DFT results

With ωB97M-V without VV10//ωB97X-D3(BJ), we obtain for gaseous Mo(EtCp)2H (name: bis(ethylcyclopentadienyl)hydridomolybdenum) a total dipole moment of 0.36 D. Calculations on the gas-phase reaction MoO2I2 → MoO2I + I with PBE0-D3(BJ) yield a R(Mo-I_LG) in the reactant, LG = leaving group of 2.599 Å, a sum of Wiberg-Mayer bond orders to the leaving ligand of 0.93, a relaxed bond stiffness (inverse compliance) of the bond being cleaved of 194 N/m, a Bader charge of the leaving ligand in the reactant of -0.34 e and a De (frozen fragment geometries) of 323 kJ/mol. Calculations on one N2 molecule in amorphous-phase Si4O5N2 (at one cell's lowest site, centred 2.74 Å from the nearest atom of the undisturbed glass, closest contact N to O 2.71 Å) with PBE0-D3(BJ) on r2SCAN+rVV10 geometries (remark: not checked against measurements; a learned potential made the glass) yield a gas insertion energy E_ins (w.r.t. the free gas, negative for binding) of -0.07 eV. Calculations on wurtzite GaN with Sc on 37.5% of the cation sites (stress-free, one quasi-random Ga30Sc18N48 cell) with LDA (remark: the same calculation in r2SCAN+rVV10 missed its lab check) yield a high-frequency dielectric constant perpendicular to the c axis of 6.21 and an ε∞ (E ∥ c) of 6.43.